r²SCAN predicts that K1 La2 Na1 O12 Sn4 [Pmm2] (remark: doubtful: it includes the strain energy of another functional's geometry) has an energy relative to the composition-weighted average of KLaSn2O6 and NaLaSn2O6 in their Amm2 forms of 0.309 meV atom⁻¹.